## rhombohedral Ca₄Ag₃Bi in R-3m, rhombohedral
DFT-r2SCAN results
density of states within about 0.4 eV of the Fermi level: 0.489 states/eV per atom
shear modulus (Hill average): 17.54 GPa
Young's modulus (Hill average): 45.29 GPa
elastic constant C11: 70.82 GPa
elastic constant C12: 30.54 GPa
elastic constant C13: 24.28 GPa

## Ca2NBr in R-3m, (11-20) surface, 5.5 Å film
MACE-MPA-0 (machine-learned potential) results
surface energy: 0.83 J/m²

## triclinic Ge₅Si₂C₉ in P1, triclinic, Sn dopant on a Ge site (site 2 of 5), 1 of 15 replaced
DFT-r2SCAN results
substitution energy: 1.20 eV

## hexagonal Ti₂Si(10-10) in P6₃/mmc, hexagonal, thickness t = 11.4 Å
DFT (LDA) results
remark: doubtful: it includes the strain energy of another functional's geometry
surface energy: 2.72 J/m²

## tetragonal BaYIn₂ in P4/mmm, tetragonal, neutral In-site vacancy, 32-atom supercell, elemental reference states
DFT-HSE06 results
remark: doubtful: it includes the strain energy of another functional's geometry
formation energy: 1.32 eV

## tetragonal Ti₂CoGa in P4/mmm, tetragonal
DFT-r2SCAN results
lattice constant a: 2.768 Å
lattice constant c: 7.390 Å
density: 6.582 g/cm³
mean distance to the nearest neighbour: 2.612 Å
shortest distance between two atoms: 2.560 Å

## TiCoSi in P31m, W substituting for Si (next to 6 Co and 3 Ti), 1 in 9
vdW-DF2 results
density of states within about 0.4 eV of the Fermi level: 0.942 states/eV per atom

## tetragonal HfMoN(100) in P4/nmm, tetragonal, thickness t = 9.5 Å
DFT-PBEsol results
work function: 3.60 eV

## trigonal Sr₃Mg₂Au₄Ga₂ in P-3m1, trigonal
DFT-HSE06 results
density of states within about 0.4 eV of the Fermi level: 0.447 states/eV per atom

## monoclinic In₂Sn₃S₇ in P2₁/m, monoclinic, neutral Sn-site vacancy (site 1 of 3), 48-atom host supercell
optB88-vdW results
computed widest gap near the Fermi level: 0.379 eV
computed gap between filled and empty levels: 0.299 eV

## monoclinic Ti₃Ni₄Ge₂Si₂ in C2/m, monoclinic
DFT-HSE06 results
computed gap between filled and empty levels: 0.000 eV

## hexagonal SrPtZn in P6₃/mmc, hexagonal
PET-OMat-S (machine-learned potential) results
formation energy: -0.71 eV per atom

## cubic Cs₂KIrH₆(110) in Fm-3m, cubic, thickness t = 6.2 Å
DFT-r2SCAN results
ionization potential: 3.08 eV

## trigonal Pt₄CuAg₃Bi₈ in P-3m1, trigonal
PET-MAD-S 1.6 (machine-learned potential) results
formation energy: -0.13 eV per atom

## cubic Ca₃SbBr₃ in Pm-3m, cubic
DFT-PBEsol results
computed widest gap near the Fermi level: 1.495 eV
computed gap between filled and empty levels: 1.495 eV

## monoclinic Ba₄AuAg₂(110) in C2/m, monoclinic, thickness t = 13.8 Å
DFT-r2SCAN results
surface energy: 0.51 J/m²

## monoclinic V₂WMoSi₈ in P2/m, monoclinic, Ti dopant on a vanadium site (site 2 of 2), 1 of 4 replaced
TM results
remark: doubtful: it includes the strain energy of another functional's geometry
substitution energy: 0.14 eV

## orthorhombic TiNbMo₆ in Amm2, orthorhombic, neutral Ti-on-Mo antisite defect (site 1 of 4), 32-atom host supercell
DFT-HSE06 results
density of states within about 0.4 eV of the Fermi level: 0.615 states/eV per atom

## monoclinic sodium hexafluoroferrate(III), neutral Fe-site vacancy, 40-atom host supercell
DFT-HSE06 results
computed gap between filled and empty levels: 1.333 eV
net spin moment of the cell: 12 μB
largest spin moment on one atom: 3.418 μB

## rhombohedral Mg₂Pb₃S₄Se in R-3m, rhombohedral
PET-MAD-S 1.6 (machine-learned potential) results
elastic constant C44: 41.56 GPa
Poisson's ratio (Hill average): 0.273
longitudinal speed of sound in a polycrystal: 4.093 km/s
transverse speed of sound in a polycrystal: 2.289 km/s
elastic Debye temperature: 264.9 K

## rhombohedral NaGdSe₂(11-20) in R-3m, rhombohedral, thickness t = 4.1 Å
DFT-HSE06 results
largest spin moment on one atom: 7.040 μB

## trigonal Ca₂Al₂Se₅ in P-3m1, trigonal, neutral Se-site vacancy (6-fold site), 36-atom supercell, elemental reference states
GAM results
remark: doubtful: it includes the strain energy of another functional's geometry
formation energy: 3.43 eV

## monoclinic TiTaO₄ in P2₁/c, monoclinic
HSE12s results
computed band gap: 2.10 eV

## rhombohedral Ni₆ZnGa₈(0001) in R-3, rhombohedral, thickness t = 9.7 Å
r2SCAN+rVV10 results
work function: 4.60 eV

## tetragonal Ir₂RhCo₄Ni in P4/mmm, tetragonal, neutral Ir-site vacancy (next to 8 Co and 4 Ni), 32-atom host supercell
DFT-PBEsol results
density of states within about 0.4 eV of the Fermi level: 1.518 states/eV per atom
spin polarisation near the Fermi level: -12.26 %
net spin moment of the cell: 24.58 μB
largest spin moment on one atom: 1.520 μB

## Zr4CoGa in P4/mcc, (101) surface, 8.3 Å film
DFT-HSE06 results
computed band gap: 0.00 eV

## trigonal RaSb₂O₆ in P-31m, trigonal
DFT-r2SCAN results
formation energy: -2.04 eV per atom

## rhombohedral LiLuSe₂ in R-3m, rhombohedral
HISS results
computed band gap: 2.87 eV

## Y4Sb3Bi in I4/mmm
DFT-r2SCAN results
volume: 30.4 Å³ per atom

## tetragonal Ti₂Ir₂Co₂ZnGa in P-4m2, tetragonal
DFT-PBEsol results
density of states within about 0.4 eV of the Fermi level: 0.471 states/eV per atom
spin polarisation near the Fermi level: 37.70 %
largest spin moment on one atom: 0.568 μB

## baddeleyite-type TaNO, Ga dopant on a Ta site, 1 of 8 replaced
r2SCAN+rVV10 results
net spin moment of the cell: 2 μB
largest spin moment on one atom: 0.561 μB

## trigonal BaAlP₂O₈ in P-3m1, trigonal, neutral O-site vacancy (4-fold site), 36-atom supercell, elemental reference states
WC results
remark: doubtful: it includes the strain energy of another functional's geometry
formation energy: 0.65 eV